Computed values

| formula | space group | theory | result |
|---|---|---|---|
| AgMn2GaTe4 | C2 | r²SCAN+rVV10 | bulk modulus 21 GPa |
| La4Ti2ReO12 | R-3 | r²SCAN+U | elastic shear modulus 70 GPa; modulus of elasticity in tension 184 GPa |